r2SCAN+U predicts that CuB2O4 in P42/mnm has a formation energy of -2.0 eV per atom. r2SCAN gives the (100) surface of Re2TcO7 in I-4m2 a surface energy of 1.0 J/m². r2SCAN+rVV10 gives Sn3InSb in R-3m a density of 5.64 g/cm³, an energy above competing phases of 26 meV/atom, a cohesive energy of 3.22 eV/atom and a states at Fermi level of 0.01 per eV per atom. r2SCAN gives V2CrFeLiCsO9 in P21/m a formation energy of -2.4 eV per atom. r2SCAN+U predicts that alpha-PbO2-type MnF2 has a formation energy of -3.0 eV per atom. When MnF2 (P42/mnm) is measured, the formation enthalpy is -2.73 eV/atom (single crystal, 298 K). r2SCAN+DMFT at 600 K with a fixed double counting gives TaWMn3Si in P63mc (double counting: fixed, bands: r2scan, kelvin: 600) a magnetic ions' share of the states at the poorer edge of the gap by DMFT, taken as 0 if there is no gap or a wide band sets it of 0.00 %. r2SCAN+rVV10 gives WSnTiO7 in Cm a calculated least direct gap of 1.25 eV. r2SCAN+U gives InPtFeO5 in Cm a magnetic moment of 0.0 μB per atom. r2SCAN gives Ta3FeN6 in Pna21 a magnetic moment of 0.0 μB per atom. r2SCAN predicts that AuMoNbHf in P4/nmm has a calculated band gap of 0.0 eV. r2SCAN+U predicts that Co2BaGeO6 in Cmcm has a density of 5.42 g/cm³ and an energy above competing phases of -10 meV/atom. r2SCAN gives Ti2In3N5 in I4/mmm a volume of 12 Å³ per atom. r2SCAN+rVV10 gives WTa2O7 in P-1 a density of 9.39 g/cm³, an energy above competing phases of 55 meV/atom and a cohesive energy of 7.28 eV/atom. HSE06 gives Ni2Mo3O8 in P63mc a calculated least direct gap of 2.86 eV and a density of 6.30 g/cm³. r2SCAN predicts that OsRhPb2O6 in C2/m has a formation energy of -1.1 eV per atom. r2SCAN+rVV10 predicts that Co3P4 in C2/m has a calculated band gap of 0.0 eV. r2SCAN+rVV10 predicts that a pyrite-type CoTe2(100) slab has a surface energy of 0.6 J/m². r2SCAN gives GaSc3N4 in Cmmm a volume of 11 Å³ per atom. HSE06 gives MgYAsSe in Pmmn a calculated band gap of 1.0 eV. r2SCAN predicts that BeBaB5 in P4mm has a magnetic moment of 0.0 μB per atom. r2SCAN+rVV10 gives MoHfO5 in Pnma a density of 4.46 g/cm³, an energy above competing phases of 71 meV/atom and a cohesive energy of 6.63 eV/atom. r2SCAN predicts that Pd2Rh in Immm has a largest atomic moment of 1.42 μB, a magnetisation of 0.62 T, a size of the spin polarisation at Fermi level of 59 % and a lead of parallel spins over the best other order of 117 meV per magnetic atom. r2SCAN+rVV10 gives SnCr2Se5 in C2 a density of 5.76 g/cm³, an energy above competing phases of 10 meV/atom and a cohesive energy of 3.74 eV/atom. r2SCAN+rVV10 gives ScNiZn3Bi4 in P3 a volume of 23 Å³ per atom.